the gas-phase dissociative ionization e⁻ + ReO2(OH) → ReO(OH) + O⁺ + 2 e⁻ was studied in ωB97M-V//ωB97X-D3(BJ) (remark: not checked against measurements), where its E_th (thermochemical, 0 K) equals 20.53 eV.

gaseous AlMe(dmp) (name: (3-dimethylaminopropyl)(methyl)aluminium) was studied in ωB97M-V//ωB97X-D3(BJ) (remark: not checked against measurements), where its adiabatic ionisation potential (AIP) equals 4.51 eV.

Within transition-state theory on PBE0-D3(BJ), the gas-phase reaction AlCl2(NHtBu) → AlCl2(NH2) + Me2C=CH2 (remark: not checked against measurements) is found to have a log10 of the high-pressure-limit unimolecular rate constant k∞ in s⁻¹ at 200 °C of -18.1, a log10 of the high-pressure-limit unimolecular rate constant k∞ in s⁻¹ at 300 °C of -12.5 and a log10 of the high-pressure-limit unimolecular rate constant k∞ in s⁻¹ at 400 °C of -8.5.

Within scalar-relativistic r2SCAN, a pair of neutral Hf and Ir atoms in vacuum (lowest electronic state found) is found to have a HOMO energy at 1.6 Å of -3.62 eV, a HOMO energy at 1.8 Å of -3.82 eV and a HOMO energy at 2 Å of -4.06 eV.

An ordered monolayer of the phosphonic acid C12H24F3O3P (R-PO(OH)2 → RPO3H* + ½ H2, R = 12,12,12-trifluorododecyl) on unmodified copper (111) (3.64 molecules per nm², 1 per cell) was studied in rev-vdW-DF2, where its no. of gauche bonds in tails equals 0 per cell, its number of adsorbate–surface bonds averaged over the molecules equals 3 per molecule and its average O–Cu bond length (molecule–surface) equals 2.16 angstrom.

The recoil ejection of Hf from the surface of clean (-111) surface of monoclinic HfO2 (kick along the outward normal to the Hf atom, which has 6 Hf-O bonds to the surface and lies 0.91 Å below the highest atom, 1.31 nm² cell at 0 K, one trajectory after a recoil of 17.38 eV) was studied in r2SCAN molecular dynamics, where its upward displacement of the Hf atom at 13.65 fs equals 0.58 angstrom, its upward displacement of the Hf atom at 25.26 fs equals 1.02 angstrom, its upward displacement of the Hf atom at 41.1 fs equals 1.55 angstrom, its upward displacement of the Hf atom at 58.99 fs equals 2.06 angstrom, its upward displacement of the Hf atom at 78.66 fs equals 2.51 angstrom and its upward displacement of the Hf atom at 108.3 fs equals 3.04 angstrom.

Within HSE06, a Rh_{Ga} center in beta-gallium sesquioxide (space group C2/m, No. 12) (in its lowest form at each charge) (remark: not checked against measurements) is found to have an Ω_rel for q = +1 with E_F at the valence-band maximum of 1.1 Å³ and a relaxation volume ΔV_rel of the +1 charge state, Fermi energy at the conduction band edge of 8.5 Å³.

Within r2SCAN+rVV10, polar o-phase (Pca21) Hf0.5Zr0.5O2 containing uncompensated O vacancies at a site concentration of 3.12% (stress-free, one quasi-random Hf16Zr16O62 cell, uniform polarization reversal with oxygen crossing the cation planes, through Pbcm) (remark: not checked against measurements) is found to have a barrier height for polarization switching of 127.4 meV per formula unit, an energy of the polarization-reversed state with respect to the starting state, for a fixed dopant arrangement of 0.9 meV per formula unit and a ½ΔP on switching, c-axis component of 65.5 μC/cm2.

A Cl atom (in Cl2Mo; bonded to Mo, and to 2 Mo of the surface) of the adsorbed product of the step MoCl3* → MoCl2* + Cl* (earlier: MoCl5 dissociates at its bond to Cl, then the fragment gives Cl to the face) on Mo(110) (clean surface) (coverage 0.89 per nm²) was studied in r2SCAN+rVV10 (remark: the product may have lower forms), where its d(Cl–Mo) equals 2.45 angstrom, its distance from Cl to the nearest surface Mo atom equals 2.57 angstrom, its longest Cl–Mo bond length to the surface equals 2.69 angstrom and its height along the surface normal, measured from the adsorbate-free slab's topmost heavy atom equals 2.3 angstrom.

Within PBEsol + dilute-defect thermodynamics, Al vacancy in Al3Ti (space group I4/mmm) (site of multiplicity 2 and symmetry 4/mmm, D022 structure) (remark: the same calculation in r2SCAN missed its lab check on diffusion in compounds) is found to have an E_f^eff (300 °C, stoichiometric) of 2.37 eV, an effective formation energy at 300 °C with 0.2 at.% excess Al of 2.69 eV and an effective formation energy at 300 °C with 0.2 at.% excess Ti of 2.05 eV.

An In atom (neighbours O at 2.06, 2.11, 2.12, 2.18 and 2.23 Å; nearest metal Zn at 3.02 Å) in low-density non-crystalline InGaZnO4 (mass density 5.24 g/cm³) (defect-free, quenched sample 4) was studied in LAK ΔSCF on r2SCAN geometries (remark: not checked against measurements; a learned potential made the glass), where its In 3d BE shift vs. mean In BE of the defect-free film equals -0.26 eV.

hexagonal CaZn5 (space group P6/mmm, No. 191) (averaged over orientations, single crystal with fully diffuse surfaces) was studied in r2SCAN + a Boltzmann size-effect model (remark: not checked against measurements; its bulk resistivity comes from a calculation that missed its lab check), where its square-wire resistivity at 295 K and 5 nm linewidth equals 37.7 μΩ cm, its square-wire resistivity at 295 K and 10 nm linewidth equals 24.8 μΩ cm, its square-wire resistivity at 295 K and 20 nm linewidth equals 18.4 μΩ cm and its square-wire resistivity at 295 K and 50 nm linewidth equals 14.7 μΩ cm.